Simulation summary

| Compound | Symmetry | System | Functional | Remark | Result |
|---|---|---|---|---|---|
| orthorhombic Co4Pd3Ni | Amm2 | -3% biaxial strain in the (001) plane | LAK | - | magnetic moment per atom 1.18 μB/atom |
| RuIr2Co | C2/m | +1.6% biaxial strain in the (001) plane | DFT (PBE) | - | maximum distance from Ir to its first-shell neighbors 2.732 angstrom; out-of-plane strain normal to (001) -1.039 % |
| AlB7N8 | Cm | - | DFT-LDA | doubtful | hole eff. mass (directional harmonic avg.) 1.063 m_e |
| tetragonal AuAl | P4/mmm | on the lattice of AuIn | r2SCAN meta-GGA | - | DOS within ~0.2 eV of E_F 0.313 states/eV per atom; average electron speed at the Fermi level 11.76 10⁵ m/s |